## Zn2TeS (space group I-42d), temperature: 300
DFT (r2SCAN) results
lattice thermal conductivity along the most conductive direction at 300 K (BTE, r2SCAN): 14.49 W/mK
average lattice thermal conductivity κL at 300 K without isotope scattering (Boltzmann transport equation, r2SCAN): 15.24 W/mK
fractional four-phonon contribution to the inverse lifetime of heat-carrying phonons at 300 K from Boltzmann transport theory at the r2SCAN level: 19.0 %
Λ at κ_cum/κL = 0.5 (r2SCAN phonon BTE, 300 K): 223.9 nm
aa component of the lattice thermal conductivity tensor at 300 K (BTE with r2SCAN force constants): 14.18 W/mK
BTE-calculated b-direction phonon thermal conductivity κph at 300 K in r2SCAN: 14.18 W/mK

## GaCdSbTe (space group R3m)
DFT (r2SCAN) results
lattice thermal conductivity along the most conductive direction at 300 K (BTE, r2SCAN): 7.96 W/mK

## Al2TeSe2 (space group I4_1md)
r²SCAN+rVV10 results
lattice thermal conductivity along the most conductive direction at 300 K (BTE, r2SCAN): 3.83 W/mK

## Sc2SeS2 (space group Immm)
r²SCAN+rVV10 results
lattice thermal conductivity along the most conductive direction at 300 K (BTE, r2SCAN): 13.39 W/mK